Computed values

According to r²SCAN, MoCr2C (space group Cmcm) (+0.75% uniaxial strain along [100]) has a volume of 10.5 Å³ per atom.
At the LDA+U level, CaMnO3 (space group Cmcm) shows a volume of 15.7 Å³ per atom.
At the HSE level, trigonal BaSi2 ((11-20)-plane biaxial strain: +1.5%, cell clamped out of plane) shows a calculated band gap of 0.00 eV. In experiments on unstrained BaSi2 (phase not stated), the band gap is 1.3 eV (approximate value).
According to MACE-MPA-0 (machine-learned potential), Pd4CoIr7 (space group C2) has a lowest optical phonon at the zone centre (negative if imaginary) of 90.16 cm⁻¹.
At the GGA-PBEsol level, Zr4N2O5 (space group I4cm) shows a lowest optical phonon at the zone centre (negative if imaginary) of 130.8 cm⁻¹.
According to DFT-LDA, BSe (space group R-3m) (pressure: 2 GPa) has a mean electron effective mass of 0.32 electron masses.
At the HSE level, CoFe7 (space group Fm-3m) (remark: doubtful) shows a formation energy of 0.04 eV per atom.
According to PBEsol+SOC, V3Ag2 (space group I4/mmm) has a calculated band gap of 0.00 eV.